rev-vdW-DF2 predicts that the reaction MoCp2* + O* → Mo(cyclo[CCHCHCHCH])(Cp)* + OH* on Mo(321) (remark: this method missed its lab check; the barrier may be far too high, as the path may not begin at the reactant's lowest pose) has an Ea relative to separately adsorbed reactants of 1.57 eV. optB88-vdW//rev-vdW-DF2 predicts that the reaction Ru(EtCp)(dmpd)* + H* → Ru(EtCp)* + Hdmpd* on Ru(10-15) (Hdmpd: 2,4-dimethyl-1,3-pentadiene, dmpd: 2,4-dimethylpentadienyl) (remark: the same calculation in rev-vdW-DF2 missed its lab check; the barrier may be far too high, as the path may not begin at the reactant's lowest pose; only an estimate, as no saddle converged) has an Ea relative to separately adsorbed reactants of 1.78 eV.